Computed values

With DFT-r2SCAN, we obtain for Li2ZrO3 in C2/c (remark: without LO-TO splitting) a highest phonon wavenumber at q = 0 (without LO–TO splitting) of 683 cm-1.